First-principles data

Within r²SCAN-D4//ωB97X-D3(BJ), gaseous PdF(acac)⁺ (doublet, cation of: (acetylacetonato)fluoropalladium) is found to have an electronic energy of the quartet relative to the doublet of 0.57 eV.
gaseous CoCp(C4H6)⁻ (doublet, rearranged, anion of: (butadiene)(cyclopentadienyl)cobalt) was studied in ωB97M-V//ωB97X-D3(BJ) (remark: a ground state's spin is unsure), where its electronic energy of the quartet relative to the doublet equals 0.14 eV.